[r2SCAN with HSE06 band edges] zinc-blende CdS (space group F-43m, No. 216), interstitial Pd atom, at the chemical-potential limit giving the lowest formation energy, Δμ(Pd) = -0.14 eV (elemental reference) (remark: a lower state may be missing; not checked against measurements): E_form at the VBM (q = +2) = 0.32 eV, E_form at the VBM (q = +1) = 0.52 eV, E_form at the VBM (q = 0) = 1.48 eV, defect formation energy at mid-gap = 1.48 eV
[PBEsol on HSE06 geometries] rutile GeO2 (space group P42/mnm), N on O's site next to a vacancy of O, charge 0, spin 1/2, about C2v symmetry, nucleus: Ge with 5 O at 1.83 to 1.87 Å, with the most spin (remark: this charge is never the stable one; the isotropic part lacks core polarization): isotropic hyperfine coupling A_iso of the ⁷³Ge nucleus = -144 MHz, anisotropic ⁷³Ge hyperfine coupling constant b (A∥ = a + 2b) = -3.95 MHz
[optB88-vdW//rev-vdW-DF2] bond scission step RhCl3* → RhCl2* + Cl* on the Al/Rh-terminated (110) facet of RhAl at an initial coverage of 11.9 H* per nm², simulation cell of 1.01 nm² in the surface plane (remark: the same calculation in rev-vdW-DF2 missed its lab check on clean surfaces' barriers): transition-state energy relative to that on the clean surface, both referenced to the gas phase = 0.42 eV
[r2SCAN ΔSCF] amorphous 3:2:1 indium-gallium-zinc oxide, Zn atom (neighbours O at 1.92, 1.95, 2.03, 2.05 and 2.37 Å; nearest metal Ga at 2.88 Å), defect-free, melt-quenched sample 8 (remark: not checked against measurements; a learned potential made the glass): ΔE_B(Zn 2p) with respect to the pristine-film Zn average = -0.12 eV
[PBEsol on HSE06 geometries] aluminum nitride (AlN), vacancy-Ca pair (v_N–Ca_Al), charge -1, spin 1/2, about C1 symmetry, nucleus: Al with 3 N at 1.88 to 1.94 Å, 3.17 Å from the atom with the most spin: Voronoi spin population of the atom = 0.122 electrons
[LAK on r2SCAN geometries] a-Ga-Zn-O (cation ratio Ga:Zn = 1:2), O atom (bonded to 1 Ga and 2 Zn at 1.83 to 1.93 Å), defect-free, melt-quenched sample 3 (remark: such values missed their lab check; a learned potential made the glass): ¹⁷O quadrupole coupling constant (C_Q) = 4.04 MHz
[rev-vdW-DF2] reaction IrCl(CO)3* → IrCl(CO)2* + CO* on Al/Ir-terminated IrAl(110) precovered with 7.8 H per nm², simulation cell of 1.02 nm² in the surface plane (remark: the layer rearranges into a higher form than its reference, and a lower one may exist; further bonds break past the saddle): length of the breaking Ir-C bond in the transition state = 2.80 Å, ν_imag of the transition state (magnitude, slab frozen) = 46 cm⁻¹, Q_ads^TS (Bader, net) = -1.58 e, ΔZPE‡ (forward) = 0.00 eV
[DFT-r2SCAN] RuSi (space group Pm-3m), under a constant hydrostatic tension of 2 GPa, in tension along [100], other stresses relaxed, stress and strain counted from the hydrostatic state (remark: past the first instability in r2SCAN): frequency of the softest non-translational phonon mode in a small supercell under 8.8% tensile strain (negative values denote imaginary modes) = -1.18 THz
[r2SCAN on r2SCAN+rVV10 geometries] 2H-MoS2 (P63/mmc) with I on 1% of the S sites (3.7×10²⁰ cm⁻³), bulk layered crystal, periodic array of neutral dopants, at the undoped r2SCAN+rVV10 lattice, no spin-orbit coupling (remark: not checked against measurements; its carriers are neither clearly free nor bound): magnetic moment per dopant atom = 0.89 μ_B, magnetic moment of the iodine atom = 0.05 μ_B, moment carried by the atoms neighbouring iodine = 0.59 μ_B
[DFT-HSE06] a Ga vacancy near the interface of pseudomorphic Al0.25Ga0.75N on GaN(0001), 4.2 Å into the GaN from interface 2, the N face, (000-1), of GaN against Al0.25Ga0.75N, at a site bonded to 4 N (remark: one site in one model; the defect moves or rebonds away from this site; includes a wider rearrangement of the stack; this method missed its lab check; includes rebonding): optical (vertical) defect level for charge +4 → +3, referenced to the valence band edge of GaN = 1.23 eV, structural relaxation energy after vertical charging, q = +4 to q = +3 = 1.07 eV, optical (vertical) defect level for charge +3 → +4, referenced to the valence band edge of GaN = -0.56 eV, structural relaxation energy after vertical charging, q = +3 to q = +4 = 0.72 eV, configuration-coordinate difference ΔQ between the +4 and +3 charge states = 6.6 amu^½ Å
[G0W0@ωB97X-D3(BJ)//ωB97X-D3(BJ)] gaseous B(OiPr)2, name: diisopropoxoboron (remark: not checked against measurements): binding energy of occupied level 13 counted down from the HOMO, degenerate levels counted once = 15.0 eV, binding energy of occupied level 14 counted down from the HOMO, degenerate levels counted once = 15.4 eV, binding energy of occupied level 15 counted down from the HOMO, degenerate levels counted once = 15.6 eV, binding energy of occupied level 16 counted down from the HOMO, degenerate levels counted once = 15.9 eV, binding energy of occupied level 17 counted down from the HOMO, degenerate levels counted once = 17.4 eV, binding energy of occupied level 18 counted down from the HOMO, degenerate levels counted once = 18.0 eV
[CCSD(T)//ωB97X-D3(BJ)] gas-phase dissociative electron attachment e⁻ + Sn(NHMe)(NEtMe) → Sn(NEtMe) + NHMe⁻ (remark: not checked against measurements): thermochemical reaction threshold ΔE(0 K) = 2.51 eV